{"formula": "YNi2Ga", "sg": "R-3m", "xc": "DFT-PBEsol", "elastic Debye temperature [K]": 333.4}